Computed values

With r²SCAN, we obtain for an Ag interstitial defect in hexagonal titanium (#194) (remark: not checked against measurements; it pushes an atom of Ti off its site) a solution energy (against bulk Ag) of 2.77 eV.

With rev-vdW-DF2, we obtain for the reaction Ti(N(CH3)2)3(NH2)(Cp)* → Ti(N(CH3)2)3(Cp)* + NH2* on N/Ti-terminated TiN(100) a Ti-N distance in the transition state (breaking bond) of 3.32 Å, a magnitude of the transition state's imaginary frequency (rigid slab) of 43 cm-1, a net Bader charge on the adsorbate in the transition state of -0.61 e and a zero-point correction to the forward barrier of -0.19 eV.

With HSE, we obtain for interstitial H near the interfaces of the Hf0.5Zr0.5O2/SiO2/Si(001) structure (upper (001) Si/SiO2 face, interface 1, 1.0 Å into Si, bonded to 2 Si (charge +1) or 1 Si (charge -1)) (remark: one site in one model; a metastable level; a lower state of another sort isn't counted; not converged with the cell's size; its depth differs with its charge; this method missed its lab check) a transition level above valence band of Si (0/-1) of 0.39 eV, a transition level below conduction band of Si (0/-1) of 0.74 eV, a transition level above valence band of amorphous SiO2 (0/-1) of 4.36 eV, a transition level below conduction band of amorphous SiO2 (0/-1) of 3.12 eV, a transition level above valence band of amorphous Hf0.5Zr0.5O2 (0/-1) of 3.49 eV and a transition level below conduction band of amorphous Hf0.5Zr0.5O2 (0/-1) of 1.81 eV.

Calculations on a surface O atom (bonded to 2 Hf, and to Hf of the adsorbate; 0.6 Å below the adsorbate-free surface's top heavy atom; one of 2 alike) beside the adsorbed product of the step O-H* + Hf(NMe2)4 → O-Hf(NMe2)3* + HNMe2 on hydroxylated m-HfO2(001) at a bridging OH coverage of 7.6 nm⁻² (adsorbate coverage of 0.95 per nm²) with PBEsol ΔSCF on r2SCAN+rVV10 geometries (remark: its lab check passed, but had no case like this; the product may have lower forms) yield a core-level O 1s binding energy (from the vacuum level of the adsorbate-free surface, calibrated to one measured line) of 534.98 eV and a core-level O 1s binding-energy shift (relative to the substrate's own line) of -0.43 eV.

Calculations on a Zn atom (neighbours O at 1.97, 2.01 and 2.11 Å; H at 1.66 Å; nearest metal Zn at 2.64 Å; 1.66 Å from the defect) at interstitial H (charge -1; as H on metal; nearest metals Zn at 1.7 Å, Zn at 1.9 Å, Zn at 2.3 Å, Zn at 2.8 Å and Zn at 3.0 Å) in amorphous Ga-Zn oxide (Ga:Zn = 1:1) with LAK on r2SCAN geometries (remark: such values missed their lab check; a learned potential made the glass; usually not the lowest form at this charge; includes a lasting rearrangement of the glass) yield a quadrupole coupling C_Q of ⁶⁷Zn of 34.2 MHz and a field-gradient asymmetry η of 0.56.

With r2SCAN+rVV10, we obtain for the reaction O-H* + MoO2Cl2 → O-MoO2Cl* + HCl at a full inhibitor layer of isopropanol (bound by iPrOH + OH* → C3H7O* + H2O; 3.6 per nm²) on amorphous Al2O3 with 7.2 OH per nm² (1.11 nm² cell) (remark: one patch of a glass that a learned potential made; the slab has a lower form) a reacting H-Cl distance at the transition state of 1.51 Å, a reacting Mo-O distance at the transition state of 2.32 Å, a reacting O-H distance at the transition state of 1.24 Å and a reacting Mo-Cl distance at the transition state of 3.06 Å.

Calculations on silicon impurity at the CSL Σ3 (111)[1-10] symmetric tilt boundary in face-centred cubic iridium (one segregated atom for every 0.77 nm² of boundary) with RPBE (remark: only its sign in r2SCAN was checked against measurements) yield a Rice-Wang change in the work of separation per solute atom (negative if embrittling) (solute left where the cleavage finds it) of -0.55 eV.

With HISS + transition-state theory with r2SCAN prefactors, we obtain for interstitial hydrogen in amorphous gallium zinc oxide (Ga:Zn = 5:1) (average over samples) (remark: a learned potential made the glass; the activation energy is too high, to judge by measurements) a log10 of the defect's diffusivity in cm²/s (charge +1, at 100 °C) of -20.9, a log10 of the defect's diffusivity in cm²/s (charge +1, at 200 °C) of -16.7, a log10 of the defect's diffusivity in cm²/s (charge +1, at 300 °C) of -14.0 and a log10 of the defect's diffusivity in cm²/s (charge +1, at 400 °C) of -12.1.